Computed values

Within HSE06, ordered Ba1.5Ca0.5HfS4 in No. 164 is found to have a computed minimum direct band gap of 3.204 eV and a hole eff. mass (directional harmonic avg.) of 0.887 mₑ.
Within PBEsol, YFe2C6 in No. 162 is found to have a frequency of the lowest Γ-point optical mode (negative values denote imaginary frequencies) of -253.1 cm^-1.
Sb2As2Te3 in No. 6 was studied in LDA, where its near-Fermi-level density of states (DOS, window half-width ≈ 0.4 eV) equals 0.174 states/eV per atom.
Within r2SCAN+rVV10, ordered HfS0.5Se1.5 in No. 6 is found to have an effective mass of electrons of 0.50 mₑ.
A freestanding sheet of TaMoS2Se2 (+2% uniaxial strain along a shortest lattice vector) was studied in BEEF-vdW, where its near-Fermi-level density of states (DOS, window half-width ≈ 0.2 eV) equals 0.536 states/eV per atom, its strain energy E_s equals 4.004 meV atom⁻¹ and its uniaxial membrane stress (negative in compression) equals 1.928 N/m.
CsMnBiCl6 in No. 149 was studied in PBEsol (remark: doubtful), where its hole eff. mass (directional harmonic avg.) equals 4.354 mₑ.
Within PBEsol, Ag2CdGeSeTe3 in No. 1 (remark: doubtful: a label or description may not fit the structure that was computed) is found to have a configurational energy relative to the ordered Cm structure containing 50% unlike pairs of 0.081 meV atom⁻¹.
Within MACE-MPA-0+D3(BJ) (machine-learned potential), ordered InSe1.25S0.75 in No. 8 (Cm order with 33% unlike pairs) is found to have a configurational energy relative to the ordered Cm structure containing 44% unlike pairs of 0.177 meV atom⁻¹.